calcium copper oxide CaCu₂O₄ (space group Pmna, orthorhombic) by r2SCAN meta-GGA => hole polaron mass 5.6 m_e
Sr₂MgAu₂ intermetallic (space group P4/mbm, tetragonal), gold-197 Mössbauer spectra by r2SCAN meta-GGA => quadrupole splitting (Au) 1.80 mm/s, field gradient Vzz (Au) 16.3 ×10²¹ V/m², field gradient's asymmetry (Au) 0.51
Mn₄Ni₁₅Zn intermetallic (space group P4/mmm, tetragonal) by r2SCAN+SOC => magnetic anisotropy constant -0.040 MJ/m³, magnetic anisotropy energy -0.0031 meV per magnetic atom
La4N2Se2S (space group C2/m) by r2SCAN+SOC (remark: The undoped crystal's own electrons and holes change the coefficient by 10 μV/K or more up to 10¹⁸ per cm³ at 900 K, and the second set's often at heavier doping and lower temperature too. Those values hang on the gap, and on giving electrons and holes the same relaxation time. r2SCAN usually makes a gap too narrow. HSE06 gives these bands a gap of 1.62 eV) => undoped Seebeck coefficient (600 K) 11 μV/K
lithium ytterbium aluminum fluoride LiYbAlF₆ (space group P3̄1c, trigonal) by GW (G₀W₀@HSE06) => theoretical band gap 6.44 eV
La4Mg3Ir2 (space group P2/m) by r2SCAN meta-GGA => field gradient Vzz (Ir) 26.2 ×10²¹ V/m², field gradient's asymmetry (Ir) 0.82, quadrupole coupling size (Ir) 518 MHz, highest NQR line (Ir) 287 MHz
MgB₉N (space group R3̄m, rhombohedral), C incorporated on the N sublattice (CN) by HSE06 hybrid DFT => transition level above valence band (+1/0) 0.18 eV, transition level below conduction band (+1/0) 2.19 eV, transition level above valence band (0/-1) 1.49 eV, transition level below conduction band (0/-1) 0.88 eV
film of amorphous Al₀.₉Hf₀.₁O₁.₁₃N₀.₂₈ on GaN by r2SCAN meta-GGA (remark: a learned potential made the glass) => insulator density 3.823 g/cm³, insulator's optical permittivity 3.201